Computed values

We ran harmonic transition-state theory on optB88-vdW//rev-vdW-DF2 on the reaction Mo((CH3)3CN)2Cl2* → Mo((CH3)3CN)Cl2* + (CH3)3CN* on Mo(110) precovered with 5.7 CH3 per nm² (cell cross-section 1.75 nm^2) (remark: the same calculation in rev-vdW-DF2 missed its lab check on clean surfaces' barriers; a ligand has nearly left the adsorbed molecule; the barrier may be too high, as the path starts above the reactants' lowest state; may be too fast, as any rise to the separated fragments isn't counted) and found that its log10 of the forward rate constant in s⁻¹ (200 °C) is 1.8, its log10 of the forward rate constant in s⁻¹ (300 °C) is 3.5 and its log10 of the forward rate constant in s⁻¹ (400 °C) is 4.7.
We ran harmonic transition-state theory on RPBE//rev-vdW-DF2 on CH3OH* → CH2OH* + H* on Ir(111) with 2.5 nm⁻² of preadsorbed N,N'-dimethylacetamidinate (1.61 nm² cell, Me-amd: N,N'-dimethylacetamidinate) and found that its log10 of the forward rate constant in s⁻¹ (200 °C) is -1.0, its log10 of the forward rate constant in s⁻¹ (300 °C) is 1.2, its log10 of the forward rate constant in s⁻¹ (400 °C) is 2.8, its log10 of the backward rate constant in s⁻¹ (300 °C, per site at unit coverages) is 6.8 and its log10 of the reaction probability per collision from the gas (300 °C, if the layer doesn't block it) is -13.0.
When the reaction CH3OH* → CH3O* + H* on Rh(211) precovered with 1.7 hfac per nm² (1.78 nm² cell, hfac: hexafluoroacetylacetonate) is calculated with harmonic transition-state theory on r2SCAN+rVV10//rev-vdW-DF2 (remark: the same calculation in rev-vdW-DF2 missed its lab check on clean surfaces' barriers; the layer has a lower arrangement that the search missed; the search may have missed a lower arrangement of the layer; the slab's lower magnetic state isn't used), the log10 of the forward rate constant in s⁻¹ (200 °C) is 3.4, the log10 of the forward rate constant in s⁻¹ (300 °C) is 5.1, the log10 of the forward rate constant in s⁻¹ (400 °C) is 6.3 and the log10 of the backward rate constant in s⁻¹ (300 °C, per site at unit coverages) is 2.4.
When the reaction Al(CH3CH(CH2)CH3)2(CH3)* → Al(CH3CH(CH2)CH3)2* + CH3* on Al-terminated D023-ZrAl3(110) is calculated with harmonic transition-state theory on RPBE//rev-vdW-DF2, the log10 of the forward rate constant in s⁻¹ (200 °C) is 13.0, the log10 of the forward rate constant in s⁻¹ (300 °C) is 13.0, the log10 of the forward rate constant in s⁻¹ (400 °C) is 12.9, the log10 of the backward rate constant in s⁻¹ (300 °C, per site at unit coverages) is 9.6 and the log10 of the reaction probability per collision from the gas (300 °C) is -7.4.
We ran harmonic transition-state theory on optB88-vdW//rev-vdW-DF2 on the reaction Co(EtCp)2* → Co(EtCp)* + (EtCp)* on Si-terminated CoSi2(111) precovered with 5.4 Cl per nm² (cell cross-section 1.49 nm^2) (remark: the same calculation in rev-vdW-DF2 missed its lab check on clean surfaces' barriers; includes a transfer of charge that depends on the cell, and is probably overstated; the saddle has no imaginary mode on a rigid slab; DFT didn't follow the whole path; the saddle is mainly another motion than the bond's breaking; may be too fast, as any rise to the separated fragments isn't counted) and found that its log10 of the forward rate constant in s⁻¹ (200 °C) is -16.7, its log10 of the forward rate constant in s⁻¹ (300 °C) is -11.7 and its log10 of the forward rate constant in s⁻¹ (400 °C) is -8.2.
When the reaction Ru(acac)2* → Ru(acac)* + acac* on Al/Ru-terminated RuAl(110) (acac: acetylacetonate) is calculated with harmonic transition-state theory on optB88-vdW//rev-vdW-DF2 (remark: the same calculation in rev-vdW-DF2 missed its lab check on barriers; a much lower path may exist; DFT didn't follow the whole path), the log10 of the forward rate constant in s⁻¹ (200 °C) is -3.7, the log10 of the forward rate constant in s⁻¹ (300 °C) is -0.7, the log10 of the forward rate constant in s⁻¹ (400 °C) is 1.4 and the log10 of the backward rate constant in s⁻¹ (300 °C, per site at unit coverages) is -3.5.
We ran harmonic transition-state theory on RPBE//rev-vdW-DF2 on the elementary step SiH2I2* → SiHI2* + H* on the Pt-precovered (17.7 per nm²) Si-terminated PtSi(011) surface, axes b < a < c (cell cross-section 1.58 nm^2) (remark: an adsorbed state may be short-lived; it may split as it lands; the saddle is mainly another motion than the bond's breaking) and found that its log10 of the forward rate constant in s⁻¹ (200 °C) is 12.0, its log10 of the forward rate constant in s⁻¹ (300 °C) is 12.1 and its log10 of the forward rate constant in s⁻¹ (400 °C) is 12.2.
We ran harmonic transition-state theory on rev-vdW-DF2 on adsorbed SiCl3N(CH3)2 splitting into adsorbed N(CH3)2 and SiCl3 on tetragonal MoSi2(110) with Mo/Si termination (remark: this method missed its lab check on barriers; only an estimate, as no saddle converged) and found that its log10 of the forward rate constant in s⁻¹ (200 °C) is 5.2, its log10 of the forward rate constant in s⁻¹ (300 °C) is 6.7, its log10 of the forward rate constant in s⁻¹ (400 °C) is 7.8, its log10 of the backward rate constant in s⁻¹ (300 °C, per site at unit coverages) is 3.9 and its log10 of the reaction probability per collision from the gas (300 °C) is 0.0.
When AlH2(CH3)* dissociating to AlH(CH3)* + H* on Al/Cu-terminated θ-CuAl2(101) is calculated with harmonic transition-state theory on rev-vdW-DF2 (remark: this method missed its lab check on barriers), the log10 of the forward rate constant in s⁻¹ (200 °C) is 11.3, the log10 of the forward rate constant in s⁻¹ (300 °C) is 11.6, the log10 of the forward rate constant in s⁻¹ (400 °C) is 11.8, the log10 of the backward rate constant in s⁻¹ (300 °C, per site at unit coverages) is 10.1 and the log10 of the reaction probability per collision from the gas (300 °C) is 0.0.
We ran harmonic transition-state theory on rev-vdW-DF2 on splitting of chemisorbed SiClCH3 into adsorbed SiCH3 and a chlorine adatom on Si-terminated Mo5Si3(110) (remark: this method missed its lab check on barriers) and found that its log10 of the forward rate constant in s⁻¹ (200 °C) is 5.2, its log10 of the forward rate constant in s⁻¹ (300 °C) is 6.5, its log10 of the forward rate constant in s⁻¹ (400 °C) is 7.5 and its log10 of the backward rate constant in s⁻¹ (300 °C, per site at unit coverages) is 3.2.
We ran harmonic transition-state theory on r2SCAN+rVV10//rev-vdW-DF2 on the reaction Al(C2H5)(dmap)* → Al(dmap)* + C2H5* on Al-terminated NiAl(100) (dmap: 1-dimethylamino-2-propoxide) (remark: the same calculation in rev-vdW-DF2 missed its lab check on barriers; the barrier may be far too high, as the path may not begin at the reactant's lowest pose; no saddle, as the path falls straight to the products) and found that its log10 of the forward rate constant in s⁻¹ (200 °C) is 9.8, its log10 of the forward rate constant in s⁻¹ (300 °C) is 10.2, its log10 of the forward rate constant in s⁻¹ (400 °C) is 10.5 and its log10 of the backward rate constant in s⁻¹ (300 °C, per site at unit coverages) is 6.9.
We ran harmonic transition-state theory on optB88-vdW//rev-vdW-DF2 on the reaction Ru(CH2CHCHCH2)(PhEt)* + O* → Ru(CH2CHCHCH)(PhEt)* + OH* on Ru(0001) precovered with 7.5 O per nm² (1.59 nm² cell, PhEt: ethylbenzene) (remark: the same calculation in rev-vdW-DF2 missed its lab check on clean surfaces' barriers; an adsorbate's ring lies on the surface, and has nearly left its metal; an adsorbed state may be short-lived; the barrier may be far too high, as the path may not begin at the reactant's lowest pose; may be too fast, as any rise to the separated fragments isn't counted) and found that its log10 of the forward rate constant in s⁻¹ (200 °C, per site at unit coverages) is -5.1, its log10 of the forward rate constant in s⁻¹ (300 °C, per site at unit coverages) is -1.9 and its log10 of the forward rate constant in s⁻¹ (400 °C, per site at unit coverages) is 0.4.
We ran harmonic transition-state theory on optB88-vdW//rev-vdW-DF2 on the reaction Si3H8* + I* → SiH3SiH2SiH2* + HI* on Si-terminated NbSi2(10-12) precovered with 5.2 I per nm² (1.53 nm² cell) (remark: the same calculation in rev-vdW-DF2 missed its lab check on clean surfaces' barriers; an adsorbed state may be short-lived; the barrier may be too high, as the path starts above the reactants' lowest state; the surface itself rearranges) and found that its log10 of the forward rate constant in s⁻¹ (200 °C, per site at unit coverages) is -8.6, its log10 of the forward rate constant in s⁻¹ (300 °C, per site at unit coverages) is -5.0 and its log10 of the forward rate constant in s⁻¹ (400 °C, per site at unit coverages) is -2.5.
We ran harmonic transition-state theory on r2SCAN+rVV10//rev-vdW-DF2 on the surface reaction SiHCl3* → SiCl3* + H* on the silicon-terminated (111) face of C54-phase TiSi2 at an initial CH3CH(CH3)O coverage of 4.4 per nm² (cell cross-section 1.36 nm^2) (remark: the same calculation in rev-vdW-DF2 missed its lab check on clean surfaces' barriers; the surface itself rearranges; the layer rearranges into a lower form than its reference; the layer has a lower arrangement that the search missed; the barrier may be too high, as the path starts above the reactants' lowest state; counts from the reactant's rearranged layer; the top may be too high, as its layer is in a higher form than the reactant's; the search may have missed a lower arrangement of the layer; the barrier may be too low, as DFT didn't follow the whole path; may be too fast, as any rise to the separated fragments isn't counted) and found that its log10 of the forward rate constant in s⁻¹ (200 °C) is -5.2, its log10 of the forward rate constant in s⁻¹ (300 °C) is -2.1 and its log10 of the forward rate constant in s⁻¹ (400 °C) is 0.2.
When formation of cyclo[C(O)CCHCH2CHCCH2CH2]* and H* from cyclo[C(O)CCH2CH2CHCCH2CH2]* on the Pt(111) facet is calculated with harmonic transition-state theory on r2SCAN+rVV10//rev-vdW-DF2 (remark: the same calculation in rev-vdW-DF2 missed its lab check on barriers), the log10 of the forward rate constant in s⁻¹ (200 °C) is 9.7, the log10 of the forward rate constant in s⁻¹ (300 °C) is 10.3, the log10 of the forward rate constant in s⁻¹ (400 °C) is 10.7 and the log10 of the backward rate constant in s⁻¹ (300 °C, per site at unit coverages) is 3.6.
We ran harmonic transition-state theory on rev-vdW-DF2 on the reaction Co(tmeda)(C2H4)* → Co(C2H4)* + tmeda* on Co(0001) (tmeda: tetramethylethylenediamine) (remark: this method missed its lab check on barriers; the barrier may be too low, as DFT didn't follow the whole path) and found that its log10 of the forward rate constant in s⁻¹ (200 °C) is 1.5, its log10 of the forward rate constant in s⁻¹ (300 °C) is 3.5, its log10 of the forward rate constant in s⁻¹ (400 °C) is 5.0 and its log10 of the backward rate constant in s⁻¹ (300 °C, per site at unit coverages) is 4.7.